When the (100) FrCuO surface in Cmcm (t_film = 6.1 Å) is calculated with DFT (PBEsol), the surface energy γ is 0.2 J/m².
We ran r2SCAN+SOC on BaAgCuSeS in C2/m and found that its ΔEf is -1.0 eV per atom.